Calculated properties

Crystal	Space group	Case	Functional	Remark	Result	experimental value
(10-11) Ni2PtCo2 surface	R-3m, No. 166	4.4 Å film	DFT-r2SCAN	-	mean distance to the closest neighbouring atom 2.378 Å; slab thickness between the outermost nuclei 3.975 Å; shortest nearest-neighbor distance 2.314 Å	-
Mg3Zn2In	P4/mmm	(110) surface, 4.6 Å film	DFT-PBEsol	-	work function φ 3.94 eV	-
Al2Pd	Fm-3m, No. 225	Pt_Al center, 1 in 32	PET-OMat-S (machine-learned potential)	-	substitution energy 0.22 eV	-
(110) FeLiSi2O6 pyroxene surface	C2/c, No. 15	12.6 Å film	rigid-ion Morse (force field)	not the ground state	γ_surf 1.96 J/m2	-
LaAgF4	P4/mmm	(101) surface, 13.2 Å film	HISS	-	calculated minimum direct energy gap 5.838 eV	-
Ba2ZnAl	R3m	In substituting for Al, 1 in 7	DFT-r2SCAN	-	lattice parameter a 4.580 Å; c-axis length 27.53 Å; mean dopant–neighbour distance over the 3 closest atoms 2.751 Å; lattice volume change on a per-atom basis 1.262 %	-
Co2Ir3W	-	(110)-cut slab, about 8 Å thick (on the ordered crystal's own axes), with Cu for the outermost Co	BEEF-vdW	-	N(E) within ~0.2 eV of EF 1.211 states/eV per atom; spin polarization near the Fermi level -18.05 %; maximum atom-resolved spin moment 1.220 μ_B	-
Ru2Si	Pnma	-	DFT-r2SCAN	-	N(E) within ~0.4 eV of EF 0.740 states/eV per atom	-
Cu2NiCo	P3m1, No. 156	Ga_Ni center (next to 3 Co, 3 Cu and 6 Ni), 25% Ga	DFT-r2SCAN	-	lattice parameter a 2.521 Å; mean dopant–neighbour distance over the 12 closest atoms 2.553 Å; lattice volume change on a per-atom basis 2.612 %	-
Al	I4/mmm, No. 139	In_Al center, 1 in 36	DFT-PBEsol	-	substitution energy 0.66 eV	-
rock-salt LiI	-	-	r2SCAN+rVV10	-	E_f -1.57 eV/atom	formation enthalpy -270.3 kJ/mol (cubic, 298 K)
AlAu2U	Pnma, No. 62	Nb_U center, 1 in 8	DFT-PBEsol	not the ground state	lattice parameter a 8.468 Å; b-axis lattice constant 6.745 Å; c-axis length 5.386 Å; mean dopant–neighbour distance over the 13 closest atoms 3.092 Å; lattice volume change on a per-atom basis -1.577 %	-
(010) ZnHg2S3 surface	Cmc2_1, No. 36	10.5 Å film	r2SCAN+D3(BJ)+SOC	doubtful: it includes the strain energy of another functional's geometry	γ_surf 0.42 J/m2	-
PtNb4	Fmmm, No. 69	-	SevenNet-l3i5 (machine-learned potential)	-	bulk modulus K 187 GPa	-
Y4S3O4	Amm2, No. 38	As_O center (site 2 of 3), 1 in 12	SevenNet-0 (machine-learned potential)	-	substitution energy 7.49 eV	-
Al2Pd2La	P4/nmm, No. 129	-	DFT-r2SCAN	-	N(E) within ~0.4 eV of EF 0.678 states/eV per atom	-
(010) Ag2Ba4N surface	P2_1/m, No. 11	7.7 Å film	DFT-r2SCAN	doubtful: the cells may differ in a second way, such as a distortion that only some of them made, so their differences needn't come from the stated change	slab thickness between the outermost nuclei 6.485 Å	-
InSbS	Cm	sheet, 1 layer	rev-vdW-DF2	-	E_f -0.18 eV/atom	-
Ru2CeGe2	I4/mmm, No. 139	Ge_Ru (q = 0) center, 25-atom cell, from the pure elements	AM05	doubtful: it includes the strain energy of another functional's geometry	formation energy 1.50 eV	-
GaPd2Sr	P6_3/mmc, No. 194	-	DFT-PBEsol	-	bulk modulus K 61 GPa	-
(110) SnRh2 surface	Pnma, No. 62	5.0 Å film	DFT-r2SCAN	-	work function φ 4.56 eV	-
(110) ZnRhScMg surface	F-43m, No. 216	9.0 Å film	DFT (LDA)	-	work function φ 3.01 eV	-
AuZn5	P-62m	-	DFT-HSE06	-	E_f -0.14 eV/atom	-
(001) Au12Ge surface	Im-3, No. 204	7.7 Å film	HISS	-	N(E) within ~0.2 eV of EF 0.288 states/eV per atom	-
NaRb2As	P6_3/mmc, No. 194	Te_As center, 1 in 8	PET-OMat-S (machine-learned potential)	-	substitution energy -1.53 eV	-
AlRu4Ta2Ti	R-3m, No. 166	-	DFT-r2SCAN	-	N(E) within ~0.2 eV of EF 0.418 states/eV per atom	-
(100) Zn3Pt surface	I4/mmm, No. 139	5.6 Å film	DFT-r2SCAN	-	work function φ 4.53 eV	-
(11-20) SnCu2P2 surface	P-3m1, No. 164	3.8 Å film	DFT-r2SCAN	-	N(E) within ~0.2 eV of EF 0.579 states/eV per atom	-
Sn2Al3CoLa3	P-62m, No. 189	-	DFT-HSE06	-	N(E) within ~0.2 eV of EF 0.252 states/eV per atom	-
rock-salt TiC	-	-	MACE-MPA-0 (machine-learned potential)	-	VRH shear modulus G 204.0 GPa; Hill-averaged Young's modulus 490.5 GPa; stiffness matrix element C11 604.6 GPa; stiffness matrix element C12 109.6 GPa; stiffness matrix element C44 179.2 GPa; ν (Hill average) 0.202	shear modulus 188 GPa (isotropic average), Young's modulus 430 GPa (298 K), C11 513 GPa (halite, single crystal), C12 113 GPa (NaCl structure), C44 175 GPa (NaCl structure), Poisson's ratio 0.19 (ceramic, 298 K, hot-pressed, pulse echo overlap)
Hf3Ge2	P4/mbm, No. 127	Mn_Hf center (6-fold site), 1 in 18	DFT-PBEsol	-	substitution energy 2.06 eV	-
Ba2GeO2Te2	P21/m	(010) surface, 9.6 Å film	DFT-PBEsol	-	E_vac − E_VBM 4.92 eV	-